When the monoclinic Ca2SiO4(010) surface in C2/c (slab thickness = 11.0 Å) is calculated with r²SCAN+D3(BJ), the ionisation energy is 6.78 eV.

We ran HSE06 on monoclinic LaYCu2S2Te2 in Pc and found that its D_calc is 6.171 g/cm3, its average nearest-neighbor distance ⟨dNN⟩ is 2.517 Å, its a-axis length is 6.424 Å, its lattice constant b is 7.594 Å, its c is 7.458 Å and its interaxial angle β in the conventional cell is 94.22 degrees.

When a neutral missing silicon atom (site 6 of 6) in orthorhombic ordered Ge2.5Si4.5C in Pmm2 (32-atom supercell, referenced to the pure elements) is calculated with PET-OMat-S (machine-learned potential), the defect formation energy is 2.61 eV.

When a neutral missing zirconium atom in cubic Zr2Co6B in Fm-3m (periodic cell with 36 atoms) is calculated with PBEsol+DMFT, the largest long-lived d-shell local moment in the paramagnetic state is 0.366 μ_B and the largest instantaneous d-shell magnetic moment is 1.470 μ_B.